Simulation summary

TiPtSe$_4$ [P-3m1], $\mathrm{v_{Se}}^{0}$ (site 2 of 4), 36-site supercell, all Δμ = 0 relative to the elemental phases by GGA-PBE (remark: doubtful: it includes the strain energy of another functional's geometry) → energy of formation 1.35 eV
ZrSnS$_2$Se$_2$ [Pm], $\mathrm{O_{i}}^{0}$, 24-site supercell, all Δμ = 0 relative to the elemental phases by DFT-LDA (remark: doubtful: it includes the strain energy of another functional's geometry) → energy of formation -2.72 eV
PtRu2GaAl2 [Cmmm], (100) surface, 4.2 Å film by GGA-PBEsol (remark: doubtful) → electronic DOS g(E$_F$) 0.980 states/eV per atom
GaSe, sheet by HSE06@PBE → computed band gap E$_g$ 2.60 eV
hexagonal close-packed lutetium(0001) surface, 13.4 Å thin film by GGA-PBE (remark: doubtful: the cell isn't fully relaxed) → work function 3.21 eV; vs measured: Lu (P63/mmc): work function = 3.14 eV (thermionic)
AlBN$_2$, slab model of the (11-20) surface, about 7 Å thick, with arsenic in place of the outermost nitrogen by HSE06@PBE → computed band gap E$_g$ 2.42 eV
Zn$_6$S$_5$Se [Cm], $\mathrm{Se_{S}}^{0}$ (site 2 of 5), 24 atoms per supercell by GGA-PBE → average outward displacement of the defect's nearest neighbors 0.076 angstrom, greatest distance moved by any host atom 0.091 angstrom
rutile magnesium fluoride(001) surface [P4$_2$/mnm], 7.7 Å thin film by HSE06@PBE → E$_{vac}$ − E$_{CBM}$ 1.59 eV
W$_2$Mo$_2$S$_5$Te$_3$ [Cm], 2D sheet, 1-layer by PBE+D3(BJ) → cleavage energy E$_{cl}$ 0.48 J/m2
LiCaH$_3$ [Pm-3m] by r²SCAN → mean atomic volume 9.4 Å3/atom
9R-zinc sulfide(11-20) surface, 5.6 Å thin film by DFT-LDA → E$_{vac}$ − E$_{CBM}$ 3.66 eV; vs measured: ZnS (phase not stated): electron affinity = 3.9 eV (300 K)
FeTeS [Pmn2$_1$] by GGA-PBE (remark: doubtful: it includes the strain energy of another functional's geometry) → ΔE$_f$ -0.27 eV per atom
Si2N2O [Cmc21], (110) surface, 4.7 Å film by RPBE → computed band gap E$_g$ 3.39 eV
Cd$_4$Te$_3$Se [P-43m], $\mathrm{Sb_{Te}}$, 1/12 substitution by GGA-PBE → computed largest energy gap near the Fermi level 0.270 eV, computed gap between the highest occupied and lowest unoccupied levels 0.000 eV
In3Ga5As8 [Cm] by GGA-PBE → mean atomic volume 25.9 Å3/atom
zinc-blende tin carbide by GGA-PBE → lattice parameter a 5.079 angstrom, density 6.628 g cm⁻³, nearest-neighbor distance averaged over all atoms 2.199 angstrom, minimum pair distance r$_{min}$ (H atoms omitted) 2.199 angstrom